Simulation summary

With r2SCAN meta-GGA, we obtain for the orthorhombic zinc silicon nitride (1 1 0) surface (Pna21) (outermost layer ZnN, subsurface Zn) an outer atoms move out from slab middle (N) of 0.11 Å and an outer atoms move out from slab middle (Zn) of -0.05 Å. Calculations on the PrRbTe4 (1 0 1) surface (P4/nbm) (outermost layer Te, subsurface Te and RbPr) with r²SCAN+rVV10 yield an outer atoms move out from slab middle (Te) of -0.24 Å. Calculations on the Al8Ir2V (0 1 1) surface (Immm) (outermost layer a half-occupied layer of V, subsurface Al) with r2SCAN meta-GGA yield an outer atoms move out from slab middle (V) of -0.31 Å. With r2SCAN meta-GGA, we obtain for the Li2Ag4P6O18·2H2O (1 0 0) surface (P-1) (outermost layer AgO2, subsurface H) an outer atoms move out from slab middle (Ag) of -0.32 Å. With r²SCAN+rVV10, we obtain for the La5Sb3Br (0001) surface (P63/mcm) (outermost layer a half-occupied layer of La2Br, subsurface La3Sb3) an outer atoms move out from slab middle (La) of -0.19 Å and an outer atoms move out from slab middle (Br) of 0.12 Å. With r2SCAN meta-GGA, we obtain for the Cu4La3P4O2 (1 0 1) surface (I4/mmm) (outermost layer P, subsurface Cu and La) an outer atoms move out from slab middle (P) of -0.07 Å. With r²SCAN+rVV10, we obtain for the (1 0 1) facet of GeS (germanium(II) sulfide) (P4/nmm) (outermost layer Ge, subsurface S) an outer atoms move out from slab middle (Ge) of -0.26 Å. With r2SCAN meta-GGA, we obtain for the CuHfSiAs (1 0 1) surface (P4/nmm) (outermost layer As, subsurface CuSi) an outer atoms move out from slab middle (As) of 0.14 Å. Calculations on the (10-11) surface of C40 VSi2 (P6222) (ending in half a plane of Si over Si) with r2SCAN meta-GGA yield an outer atoms move out from slab middle (Si) of -0.11 Å. Calculations on the (01-15) surface of Hf2Al4C5 (R-3m) (ending in Al over 2 C) with r2SCAN meta-GGA yield an outer atoms move out from slab middle (Al) of -0.22 Å. Calculations on the V5Te4 (0 0 1) surface (C2/m) (outermost layer Te, subsurface V) with r2SCAN meta-GGA yield an outer atoms move out from slab middle (Te) of 0.03 Å. With r2SCAN meta-GGA, we obtain for the (110) surface of gamma-Cu3Sn (Fm-3m) (ending in Cu3Sn over Cu3Sn) an outer atoms move out from slab middle (Cu) of -0.22 Å and an outer atoms move out from slab middle (Sn) of 0.52 Å. With r²SCAN+rVV10, we obtain for the beta-indium(II) selenide (0001) surface (P63/mmc) (outermost layer Se, subsurface In) an outer atoms move out from slab middle (Se) of 0.00 Å. Calculations on the Cu2UGe2 (1 0 3) surface (I4/mmm) (outermost layer Cu, subsurface Ge) with r2SCAN meta-GGA yield an outer atoms move out from slab middle (Cu) of -0.43 Å. With r2SCAN meta-GGA, we obtain for the (3 1 0) facet of usovite (Al2MgCaBa2F14) (outermost layer a half-occupied layer of F, subsurface 3 F, a half-occupied layer of F and 2 F) an outer atoms move out from slab middle (F) of -0.47 Å. Calculations on the (10-14) surface of O3-NaTiS2 (R-3m) (ending in S over NaTi) with r2SCAN meta-GGA yield an outer atoms move out from slab middle (S) of 0.09 Å. Calculations on the (1 0 0) facet of AlVO4 (aluminium orthovanadate) (I-4) (outermost layer a half-occupied layer of O, subsurface O) with r2SCAN meta-GGA yield an outer atoms move out from slab middle (O) of -0.13 Å. With r²SCAN+rVV10, we obtain for the (001) surface of Cu2MgSnTe4 (I-42m) (ending in half a plane of Cu over 2 Te) an outer atoms move out from slab middle (Cu) of -1.34 Å. Calculations on the FeW2B2 (2 0 1) surface (P4/mbm) (outermost layer B, subsurface W) with r2SCAN meta-GGA yield an outer atoms move out from slab middle (B) of -0.04 Å. With r2SCAN meta-GGA, we obtain for the YInB2O6 (01-12) surface (R-3) (outermost layer a half-occupied layer of O, subsurface a half-occupied layer of B2O2, a half-occupied layer of O and YIn) an outer atoms move out from slab middle (O) of -1.91 Å. Calculations on the (010) surface of La4N2S3 (Pnnm) (ending in S over La) with r2SCAN meta-GGA yield an outer atoms move out from slab middle (S) of -0.12 Å. With r2SCAN meta-GGA, we obtain for the Cr2CoSe4 (1 1 0) surface (C2/m) (outermost layer Se, subsurface Cr) an outer atoms move out from slab middle (Se) of 0.00 Å. With r²SCAN+U, we obtain for the SrFe2P4O14 (0 0 1) surface (P-1) (outermost layer a half-occupied layer of SrFe, subsurface O) an outer atoms move out from slab middle (Sr) of -0.17 Å and an outer atoms move out from slab middle (Fe) of -1.39 Å. Calculations on the (0001) surface of LaCrGe3 (P63/mmc) (ending in half a plane of Cr over LaGe3 and Cr) with r2SCAN meta-GGA yield an outer atoms move out from slab middle (Cr) of -0.28 Å. With r2SCAN meta-GGA, we obtain for the (111) surface of Cr3Pt (Pm-3n) (ending in half a plane of Pt over 3 Cr) an outer atoms move out from slab middle (Pt) of -0.11 Å. With r2SCAN meta-GGA, we obtain for the double perovskite RuHoSr2O6 (0 1 0) surface (outermost layer O, subsurface O and Sr) an outer atoms move out from slab middle (O) of -0.35 Å. With r2SCAN meta-GGA, we obtain for the Sc5AsSe4 (0 0 1) surface (Immm) (outermost layer ScSe, subsurface Se) an outer atoms move out from slab middle (Se) of 0.11 Å and an outer atoms move out from slab middle (Sc) of -0.30 Å. With r2SCAN meta-GGA, we obtain for the GaNbTaC (10-10) surface (P63mc) (outermost layer Ga (out of TaNbGa), subsurface TaNb (out of TaNbGa) and 2 C) an outer atoms move out from slab middle (Ga) of -0.16 Å. With r²SCAN+rVV10, we obtain for the alpha-NaFeO2-type BiKSe2 (0001) surface (outermost layer a half-occupied layer of K, subsurface Se) an outer atoms move out from slab middle (K) of -0.37 Å. With r2SCAN meta-GGA, we obtain for the PtCaSr (0 0 1) surface (Pnma) (outermost layer Sr, subsurface Pt) an outer atoms move out from slab middle (Sr) of 0.24 Å. With r2SCAN meta-GGA, we obtain for the (001) surface of Ba5Ti2N6 (P-1) (ending in Ba over Ba and BaN) (remark: The ionisation energy lies outside the usual range, so it may be wrong) an outer atoms move out from slab middle (Ba) of -0.18 Å. With r2SCAN meta-GGA, we obtain for the Sn4CoFe (1 1 0) surface (I422) (outermost layer a half-occupied layer of Sn, subsurface Sn and FeCo) an outer atoms move out from slab middle (Sn) of -0.11 Å.